DFT results

At the rev-vdW-DF2 level, SiNBr [No. 29] shows a magnetic moment of 0.00 μB per atom. According to r²SCAN, Nb₄Ge₃ [No. 62] has a magnetic moment of 0.00 μB per atom. According to r2SCAN+rVV10, TiPbO₄ [No. 15] has a magnetic moment of 0.00 μB per atom. At the r²SCAN level, HgNaAs [No. 129] shows a magnetic moment of 0.00 μB per atom.